First-principles data

Within HISS, Cr incorporated on the Hf sublattice (Cr$_{Hf}$) in monoclinic HfO$_2$ (spin magnetic moments of 2 and 1 μB in charge states +2 and +1, respectively) (remark: the same atoms are lower as another defect; the host also self-traps holes; such barriers missed their lab check, and real ones can be far lower) is found to have a classical activation energy for hole capture at charge +1, from the CC diagram of 0.05 eV and a Marcus barrier for hole capture in charge state +1 of 0.03 eV.